First-principles data

## MgCd<sub>3</sub>S<sub>2</sub>Se<sub>2</sub> (space group Fmm2)
r2SCAN+D3(BJ) results
electron effective mass m*: 0.17 m_e

## thallium indium sulfide Tl<sub>7</sub>InS<sub>4</sub> (space group P3m1)
HSE results
electron effective mass m*: 0.25 m_e

## MgCdZn<sub>2</sub>Te<sub>2</sub>Se<sub>2</sub> (space group C2)
r2SCAN+D3(BJ) results
electron effective mass m*: 0.14 m_e

## Ag<sub>4</sub>Au<sub>2</sub>TaNbSe<sub>4</sub>S<sub>4</sub> (space group Pmm2)
mTASK results
remark: doubtful
electron effective mass m*: 2.07 m_e